First-principles data

[r²SCAN] B1 Fe6 Ga2 (space group P-62m): density = 7.73 g/cm³, energy above competing phases = 21 meV/atom, cohesive energy = 4.57 eV/atom, states at Fermi level = 0.64 per eV per atom
[r2SCAN+rVV10] Hg3 S1 Se2 (space group Cc): density = 7.88 g/cm³, energy above competing phases = 32 meV/atom, cohesive energy = 2.00 eV/atom, states at Fermi level = 0.01 per eV per atom
[r²SCAN] Co1 Ga1 Mn1 (space group I4mm), spin-paired calculation: density = 8.99 g/cm³, cohesive energy = 3.39 eV/atom, states at Fermi level = 1.29 per eV per atom
[r2SCAN+rVV10] Cd1 Mg2 S3 (space group Cmc21): density = 3.06 g/cm³, energy above competing phases = 33 meV/atom, cohesive energy = 3.73 eV/atom
[optB86b-vdW] ZrOTe (space group P4/nmm): density = 6.57 g/cm³, energy above competing phases = 16 meV/atom
[r²SCAN] Ga4 Pr9 (space group I4/m): density = 6.62 g/cm³, energy above competing phases = 5 meV/atom, states at Fermi level = 0.82 per eV per atom
[rev-vdW-DF2] 1T-TiSe2: density = 5.31 g/cm³, energy above competing phases = -32 meV/atom, states at Fermi level = 0.31 per eV per atom [observed: density 5.26 g/cm³ (hexagonal)]
[r2SCAN+rVV10] Li1 Rh2 Sb1 (space group Fm-3m): density = 9.72 g/cm³, energy above competing phases = -102 meV/atom, cohesive energy = 4.63 eV/atom, states at Fermi level = 0.41 per eV per atom
[r²SCAN] Co1 Cu1 Ge2 Hf2 (space group P21/m): density = 11.23 g/cm³, energy above competing phases = 2 meV/atom, cohesive energy = 5.44 eV/atom, states at Fermi level = 0.33 per eV per atom
[r2SCAN+rVV10] zinc-blende CdSe (space group F-43m): density = 5.60 g/cm³, energy above competing phases = -376 meV/atom, cohesive energy = 2.74 eV/atom [observed: density 5.66 g/cm³ (zinc blende); CdSe (P63mc): cohesive energy 484 kJ/mol, or 2.51 eV per atom (heats of formation)]
[r2SCAN+rVV10] TlCaAsO4·6H2O (space group Pmn21): density = 3.12 g/cm³, energy above competing phases = 3 meV/atom, cohesive energy = 3.90 eV/atom
[r2SCAN+rVV10] In3 Se2 (space group R-3m): density = 6.34 g/cm³, energy above competing phases = 40 meV/atom, cohesive energy = 3.15 eV/atom, states at Fermi level = 0.23 per eV per atom